DFT results

compound & space group & method & remark & energy of mixing ΔE_mix (reference states: HfSn2S4Se2 and ZrSn2S4Se2, both in space group P3m1) [meV atom⁻¹] \\
\hline
HfZrSn4S8Se4 & Cm & rev-vdW-DF2 & doubtful: it includes the strain energy of another functional's geometry & 0.196 \\